- AsBi3Se3(010) surface [P2_1/m], 10.5 Å thin film: r²SCAN ionization energy 4.9 eV
- Pd5V4 [I4/mmm]: MVS D(E) averaged from about 0.2 eV below to about 0.2 eV above E_F 0.992 states/eV per atom
- NaCl-type ILi(110) surface, 4.2 Å thin film: r²SCAN+rVV10 theoretical electronic band gap 4.4 eV [experiment: bulk ILi (rock salt, Fm-3m): band gap = 6.1 eV (mostly low-temperature values)]
- AlNbO4(100) surface [I4_1md], 9.7 Å thin film: HSE06 CBM depth below vacuum 4.9 eV
- C2IKN2 [C2/m]: LDA theoretical electronic band gap 4.2 eV
- As3MoTa [C2/m]: r²SCAN average distance from Ta to its 6 nearest neighbors 2.602 Å
- Cu4LaSc [P6/mmm]: PET-OMAD-S (machine-learned potential) (remark: doubtful: it relaxed to a cell whose proportions differ from the given one's by over 8%; without LO-TO splitting) highest optical phonon frequency at Γ 200 1/cm
- LaO2Y, (11-20)-oriented film, ≈13-Å-thick layer with the outermost La substituted by Lu, indices in the ordered crystal's lattice basis: HSE12+SOC vacuum work function 2.4 eV